formula, space group, case, experimental value, functional, remark, surface energy [J/m²]
(110) B2 ruthenium monosilicide surface, -, 10.4 Å thick film, -, PBEsol, doubtful: it includes the strain energy of another functional's geometry, 1.99
(100) Ru3Pt surface, Imm2, 8.1 Å thick film, -, r²SCAN, -, 3.10
GeSiAs2O, Cc, "(010) surface, 12.7 Å film", -, PBEsol, -, 0.40
CuBiOTe, P4/nmm, "(100) surface, 8.0 Å film", -, r²SCAN, doubtful: it includes the strain energy of another functional's geometry, 0.35
MnNi2Ge2, Cmcm, "(001) surface, 14.4 Å film", -, LDA, doubtful, 0.90
(100) Na4ZrCO6 surface, C2, 4.7 Å thick film, -, PET-MAD-S 1.6+D3(BJ) (machine-learned potential), -, 0.77
(001) FeSi-type cobalt monogermanide surface, -, 4.6 Å thick film, -, PBE, doubtful: it includes the strain energy of another functional's geometry, 1.33
(001) B1 rubidium chloride surface, -, 16.4 Å thick film, -, PBEsol, -, 0.12
(001) Sr2CuO4 surface, I4/mmm, 12.4 Å thick film, -, PBE+D3(BJ), doubtful: it includes the strain energy of another functional's geometry, 0.79
gold (Au), Im-3m, "(110) surface plane, 11.5 Å thick film", Au (Fm-3m): mean surface energy 1.4 J/m² (solid-vapor), r²SCAN, doubtful: it includes the strain energy of another functional's geometry, 0.87
(100) ordered Mg0.5Zn0.5Te surface, Pmn21, 6.7 Å thick film, -, PW91, -, 0.30
(100) Hf3Si2 surface, P4/mbm, 14.0 Å thick film, -, SevenNet-0 (machine-learned potential), -, 2.36